| Crystal | Symmetry | Case | Method | Remark | Result |
|---|---|---|---|---|---|
| IrCoGeSi | P21 | +2% uniaxial strain along [001] | DFT (PBEsol) | doubtful: the average over energy may be far from the value at the Fermi level itself, and can even change the other way | D(E) averaged from about 0.2 eV below to about 0.2 eV above E_F 0.309 states/eV per atom |
| 1T-TiSe2 | P-3m1 | at 2 GPa | LDA (VWN) | - | D(E) averaged from about 0.2 eV below to about 0.2 eV above E_F 0.331 states/eV per atom; average Fermi velocity 4.493 10⁵ m/s |